Simulation summary

Q: What does HISS give for V_O near the interfaces of a HfO2/SiO2 bilayer on Si(110) (0.5 Å into the amorphous SiO2 from interface 1, the upper (110) face of Si against SiO2, total charge 0, reaction: Si-Si + H2O → Si-OH + H-Si) (remark: one path at one site in one model; more than one step, with one saddle converged; not checked against measurements)?
A: The energy of the transition state relative to the neutral site alone and H2O in the gas is 3.39 eV.

Q: What does r2SCAN+rVV10//rev-vdW-DF2 give for the elementary step H2O2* → OOH* + H* on EtCp-covered Ir(111) (1.9 EtCp nm⁻²) (1.61 nm² of surface per periodic cell) (remark: the same calculation in rev-vdW-DF2 missed its lab check on clean surfaces' barriers; an adsorbed state may be short-lived)?
A: The reverse activation barrier from the separately adsorbed products is 0.46 eV.

Task: estimate the LDA on r2SCAN+rVV10 geometries result for a short-circuited LaNiO3/PbZr0.5Ti0.5O3/LaNiO3 (001) capacitor with a tetragonal P4mm film and LaO-terminated electrodes (17 cation layers thick, (Zr,Ti)O2-terminated, ordered alloy, cubic perovskite LaNiO3 electrodes strained to the film, abrupt single-domain model) (remark: the same calculation in HSE06 missed its lab check; the electrode is strained by up to 5.1%; sensitive to spin; carriers spilled into the film in r2SCAN+rVV10, so barriers and fields reflect a pinned band edge, not the interface).
Answer: electron barrier (interface that the polarization points away from) 1.58 eV, electron barrier (interface that the polarization points toward) -0.11 eV, hole barrier (interface that the polarization points away from) 0.80 eV and hole barrier (interface that the polarization points toward) 2.48 eV

Q: What does rev-vdW-DF2 give for the elementary step CF3* + * → CF2* + F* on Rh(100) (remark: this method missed its lab check)?
A: The activation barrier from the adsorbed reactant is 0.34 eV.

Task: estimate the RPBE at r2SCAN's lattice result for the N-Nb pair (NO–NbSn) in rutile tin(IV) oxide (Cs geometry, charge q = 0).
Answer: bond length N-Nb (at the defect) 1.868 Å

Task: estimate the RPBE on r2SCAN geometries result for amorphous Ta4N with one added Sb atom (initially placed in the largest voids and relaxed, averaged over sites) (remark: the same calculation in r2SCAN missed its lab check; a learned potential made the glass; the glass settled further at some sites; other atoms move most in some hops; single hops understate the barrier to diffusion).
Answer: barrier of the easiest single hop 2.14 eV and solution energy at the easiest hop's saddle (against bulk Sb) 2.19 eV

Task: estimate the LDA result for Pca2₁ HfO2 with La on 3.12% and V on 3.12% of the cation sites (0 GPa, one Hf30LaVO64 quasirandom supercell, spatially uniform +P to −P switching, tetragonal pathway) (remark: the same calculation in r2SCAN+rVV10 missed its lab check; the tetragonal structure is distorted; real films switch at far lower fields).
Answer: intrinsic coercive field from the path's steepest slope (forward) 18.1 MV/cm and intrinsic coercive field from the path's steepest slope (backward) 14.6 MV/cm

Q: What does r2SCAN+rVV10 give for the band of the antisymmetric N-H stretch of weakly hydrogen-bonded NH2 bonded to Si (one mode per cell) at the reacting site after the step Ru(chd)(CO)3 → Ru(chd)(CO)2* + CO (chd = 1,3-cyclohexadiene) on β-Si3N4(0001) with 6.0 NH2 and 6.0 NH per nm² (1.5 nm² cell) (remark: such values missed their lab check in r2SCAN+rVV10; the product may have lower forms; rough for a hydrogen-bonded group)?
A: The anharmonic wavenumber (Morse estimate) is 3463 cm-1.

Q: What does RPBE//rev-vdW-DF2 give for Al(C2H5)3/Al-terminated Al3Ta(110) with an F precoverage of 15.1 nm⁻² (1.4 nm² of surface per periodic cell) (remark: the same calculation in rev-vdW-DF2 missed its lab check on clean surfaces; the surface itself rearranges; an adsorbed state may be short-lived; it may split as it lands; the layer has a lower arrangement that the search missed; the search may have missed a lower arrangement of the layer; may include a further rebuilding of the surface; it binds differently on the clean surface)?
A: The change in adsorption energy from the clean surface (positive if weaker) is -0.01 eV.

Task: estimate the LAK on r2SCAN geometries result for an O atom (bonded to 2 In and 2 Ga; 3.97 Å from the defect) at an O vacancy with one H 2.3 Å away (charge -1; as H on metal; the missing O was bonded to 1 In, 2 Ga and 1 Zn; the metals nearest to the vacant site are Ga at 1.6 Å, In at 1.7 Å, Ga at 2.5 Å, Zn at 2.6 Å and In at 3.7 Å) in a-InGaZnO (In:Ga:Zn = 1:2:1) (remark: such values missed their lab check; a learned potential made the glass; metals trap two of the electrons, and in HSE06 such forms are almost never as stable as charge +1; the sign means little, as η is near 1).
Answer: quadrupole coupling C_Q of ¹⁷O -2.54 MHz

Q: What does r2SCAN on HSE06 geometries give for the Si-vacancy pair (SiLa–VO) in hexagonal lanthanum sesquioxide (#164) (charge +2, spin 1/2, on the O site with 6 La at a mean 2.73 Å, about Cs symmetry, nucleus: La with 6 O at 2.35 to 2.71 Å, with the most spin) (remark: the isotropic part lacks core polarization)?
A: The isotropic ¹³⁹La hyperfine coupling a is 281 MHz and the axial ¹³⁹La hyperfine coupling b (A∥ = a + 2b) is 32.0 MHz.

Task: estimate the HSE06 on r2SCAN geometries result for titanium interstitial at the 90° Shockley partial in elemental silicon (#227) (Burgers vector 1/6⟨112⟩, line along ⟨110⟩, glide plane (111), core structure: glide set, with the single-period reconstruction, one defect per 15.4 Å of line) (remark: the same calculation in r2SCAN missed its lab check; the clean core has a lower form, which was corrected for).
Answer: binding energy to the dislocation (positive if they attract, Fermi level 0.1 eV above the valence band) 0.46 eV and binding energy to the dislocation (positive if they attract, Fermi level 0.98 eV above the valence band) 0.54 eV

Q: What does HSE06 (partly with r2SCAN force constants) + T-matrix and Boltzmann transport give for a Sb atom occupying a Zn lattice site (SbZn) in zinc telluride (q = +1, n_def = 1 × 10²⁰ cm⁻³, no scattering by free carriers) (remark: the same calculation in r2SCAN missed its lab check on dopants that give free carriers; the defect's scattering is probably a little low; from a small supercell, whose images affect the defect strongly)?
A: The reduction of the lattice thermal conductivity at 300 K is 61 % and the added thermal resistivity at 300 K is 87 m K/kW.

Task: estimate the r2SCAN+rVV10 result for C2H4 adsorbed on germanium (100)-(2×1) with one OH and one H on every dimer, the OH groups lined up on the same side of the row (non-dissociative adsorption, θ = 0.78 nm⁻²) (remark: at best metastable, as a reacted form is lower in r2SCAN+rVV10).
Answer: shortest nonbonded distance from adsorbate C to surface H 2.26 Å, largest change in C-C bond length on adsorption 0.004 Å and largest change in C-H bond length on adsorption 0.002 Å

Task: estimate the binary-encounter-Bethe (BEB) theory on G0W0 levels//ωB97X-D3(BJ) result for gaseous ZrClI (name: chloroiodozirconium) (remark: not checked against measurements).
Answer: peak total electron-impact ionization cross section 14.7 Å² and electron energy at the peak of the ionization cross section 57 eV

Task: estimate the PBE0-D3(BJ) on r2SCAN+rVV10 geometries result for the reaction Si-Si + HBr → Si-Br + H-Si of one molecule with one Si-Si bond in amorphous SiOₓ with x = 1.75 (modelled as Si40O70) (at one 2.38 Å bond picked as typical, with the attacked Si bonded to 3 O and 1 Si, and the leaving Si to 3 O and 1 Si at angles of 107°, 108° and 118° to the bond) (remark: the same calculation in r2SCAN+rVV10 missed its lab check on reaction energies; the glass is a bond-switching model).
Answer: reaction energy (from the free gas and the empty glass, negative if favourable) 0.42 eV

Task: estimate the r2SCAN result for an Al atom occupying a Ni lattice site (AlNi) in trinickel silicide (#221) (remark: not checked against measurements).
Answer: solution energy (against bulk Al and bulk Ni) -0.49 eV

Q: What does r2SCAN give for a Rh atom occupying a Nb lattice site (RhNb) in ferroelectric lithium metaniobate (#161) (remark: this charge state isn't settled)?
A: The Bader charge of the Rh atom (defect charge +4) is 1.94 e.

Task: estimate the r2SCAN result for the Sc-Li pair (Sc(Ga)–Li(i)) in gallium mononitride (in the q = +1 charge state).
Answer: Bader charge of N (one atom 0.1 Å from the defect's centre) -1.72 e, Bader charge of Ga (mean over 3 atoms 2.0 Å from the defect's centre) 1.58 e, Bader charge of N (one atom 3.1 Å from the defect's centre) -1.62 e, Bader charge of N (mean over 2 atoms 3.2 Å from the defect's centre) -1.66 e, Bader charge of N (mean over 3 atoms 3.3 Å from the defect's centre) -1.66 e and Bader charge of Ga (mean over 3 atoms 3.8 Å from the defect's centre) 1.57 e

Q: What does ωB97X-D3(BJ) give for gaseous MgCp(CF3) (name: (cyclopentadienyl)(trifluoromethyl)magnesium)?
A: The zero-point energy is 2.657 eV.

Task: estimate the harmonic transition-state theory on r2SCAN+rVV10//rev-vdW-DF2 result for SiH2I2* → SiH2I* + I* on a RuSi(110) slab (CsCl type, Ru/Si-terminated) with a preadsorbed Cl coverage of 7.2 nm⁻² (0.97 nm² of surface per periodic cell) (remark: the same calculation in rev-vdW-DF2 missed its lab check on clean surfaces' barriers; the surface itself rearranges; any barrier to entering the layer is left out; only an estimate, as no saddle converged).
Answer: log10 of the reaction probability per collision from the gas (300 °C, if the layer doesn't block it) -2.1

Task: estimate the HSE06 result for an O vacancy with added H near the interface of monoclinic HfO2(001) on amorphous SiO2 (2.0 Å into the amorphous SiO2 from interface 1) (remark: one site in one model; this method missed its lab check).
Answer: isotropic Si-29 hyperfine coupling of the atom with the most spin (charge state 0) -1265.8 MHz

Task: estimate the r2SCAN-D4//ωB97X-D3(BJ) result for the gas-phase protolysis Pt(CH3)3Cp + N2H4 → Pt(NH2NH)(CH3)3 + CpH (remark: the same calculation in ωB97M-V missed its lab check on transition metals' reaction enthalpies).
Answer: reaction enthalpy at 298 K 119.4 kJ/mol

Task: estimate the r2SCAN result for aluminium arsenide (#216) (relaxed (111)[11-2] shear, constant hydrostatic P = 4 GPa, stress and strain measured from the pressurized state) (remark: not checked against measurements).
Answer: ideal shear strength (first peak of the true stress) 5.85 GPa and engineering shear strain at the peak stress 38.5 %

Task: estimate the r2SCAN result for V on Si's site with added H near the interface of nitrided SiO2 on the polar faces of 4H-SiC (interface 1, nitrided SiO2 against the Si face ((0001)) of 4H-SiC, 3.1 Å into the 4H-SiC) (remark: one site in one model; shallow levels aren't counted).
Answer: stable charge with the Fermi level at the VBM of 4H-SiC 2 e and stable charge with the Fermi level at the CBM of 4H-SiC -2 e

Q: What does r2SCAN+rVV10 give for wz-GaN alloyed with P at an anion fraction of 8.33% (monodomain state, Ga48P4N44 cell at its equilibrium lattice parameters) (remark: this method missed its lab check)?
A: The piezoelectric constant d33 is 2.5 pm/V, the piezoelectric constant d31 is -1.3 pm/V, the piezoelectric constant d15 is -2.9 pm/V and the piezoelectric constant d33,f of a clamped film (along c) is 1.90 pm/V.

Task: estimate the harmonic transition-state theory on RPBE//rev-vdW-DF2 result for SiH2N(CH3)2* dissociating to N(CH3)2* + SiH2* on Mo/Si-terminated tetragonal MoSi2 (110).
Answer: log10 of the forward rate constant in s⁻¹ (200 °C) 6.8, log10 of the forward rate constant in s⁻¹ (300 °C) 7.8, log10 of the forward rate constant in s⁻¹ (400 °C) 8.5 and log10 of the backward rate constant in s⁻¹ (300 °C, per site at unit coverages) 5.5

Task: estimate the LAK on r2SCAN geometries result for an O atom (bonded to 3 In and 1 Zn; 3.96 Å from the defect) at interstitial H (charge +1; as a hydroxyl; nearest metals Zn at 2.4 Å, In at 2.5 Å, Zn at 2.7 Å, In at 2.7 Å and Ga at 3.0 Å) in amorphous In-Ga-Zn oxide (In:Ga:Zn = 2:1:3) (remark: such values missed their lab check; a learned potential made the glass; includes a lasting rearrangement of the glass; the sign means little, as η is near 1).
Answer: quadrupole coupling C_Q of ¹⁷O 2.29 MHz

Task: estimate the HSE06 on r2SCAN geometries result for an O atom (bonded to 2 Ga and 1 Zn at 1.85 to 2.00 Å) in a-InGaZnO (In:Ga:Zn = 3:2:1) (defect-free, melt-quenched sample 4) (remark: such values missed their lab check; a learned potential made the glass).
Answer: quadrupole coupling C_Q of ¹⁷O 5.90 MHz

Task: estimate the harmonic transition-state theory on r2SCAN+rVV10//rev-vdW-DF2 result for CH3C(O)CHC(CH2)O(ads) → CH3C(O)CHCCH2(ads) + O(ads) on Si-terminated IrSi(011), axes b < a < c, at an Si precoverage of 15.3 nm⁻² (1.57 nm² of surface per periodic cell) (remark: the same calculation in rev-vdW-DF2 missed its lab check on clean surfaces' barriers; the surface itself rearranges; an adsorbed state may be short-lived; the barrier may be too high, as the path starts above the reactants' lowest state; the layer is metastable).
Answer: log10 of the forward rate constant in s⁻¹ (200 °C) 1.7, log10 of the forward rate constant in s⁻¹ (300 °C) 3.8 and log10 of the forward rate constant in s⁻¹ (400 °C) 5.2

Q: What does HSE06 on r2SCAN geometries give for a Ga atom (bonded to 5 O; 2.59 Å from the defect) at an O vacancy (charge +2; the missing O was bonded to 3 Ga; nearest metals Ga at 2.6 Å, Ga at 2.7 Å, Ga at 2.8 Å, Ga at 3.0 Å and Ga at 3.4 Å) in amorphous Ga-Zn-O with Ga:Zn = 5:1 (remark: such values missed their lab check; a learned potential made the glass)?
A: The quadrupole coupling C_Q of ⁷¹Ga is 35.6 MHz.

Q: What does LAK on r2SCAN geometries give for a Ga atom (with a share of the trapped electrons; neighbours O at 1.89, 1.91 and 1.94 Å; nearest metal Ga at 2.41 Å; 4.45 Å from the defect) at interstitial H (charge -1; as a hydroxyl; nearest metals Ga at 2.3 Å, Ga at 2.5 Å, Ga at 2.6 Å, Ga at 2.7 Å and Ga at 2.7 Å) in amorphous In-Ga-O with In:Ga = 1:5 (remark: such values missed their lab check; a learned potential made the glass; metals trap two of the electrons, and in HSE06 such forms are almost never as stable as charge +1; includes a lasting rearrangement of the glass)?
A: The quadrupole coupling C_Q of ⁷¹Ga is -13.7 MHz and the field-gradient asymmetry η is 0.49.